Simulation summary

formula & space group & theory & average volume per atom [Å³ per atom] \\
\hline
Ti₃SnC & Pm-3m & PBEsol & 14.8 \\